Simulation summary

According to r²SCAN+rVV10, monoclinic Sb6Sc5Y (#12) has an yttrium 4d occupation number per atom of 2.1, a scandium 3d occupation number per atom of 1.8, a DOS-weighted average of E − E_F over occupied Sc 3d states of -2.16 eV, an antimony 5s occupation number per atom of 1.6, a DOS-weighted average of E − E_F over occupied Sb 5s states of -9.31 eV and an antimony 5p occupation number per atom of 4.0. At the r²SCAN+rVV10 level, CsRbMoSeS2 (C2/m) shows a cesium 5p occupation number per atom of 6.0, a centroid of the occupied Cs 5p PDOS (E_VBM = 0) of -9.30 eV, a rubidium 4p occupation number per atom of 6.0, a centroid of the occupied Rb 4p PDOS (E_VBM = 0) of -11.75 eV, a molybdenum 4d occupation number per atom of 5.0 and a centroid of the occupied Mo 4d PDOS (E_VBM = 0) of -3.61 eV.